{"compound": "Cu8Mg16In7MoSe32", "space_group": "P1", "method": "r2SCAN+rVV10", "volume [Å³/atom]": 25.0}
{"compound": "hexagonal HfMnNi₆", "space_group": "P6₃/mmc", "method": "DFT-r2SCAN", "volume [Å³/atom]": 12.0}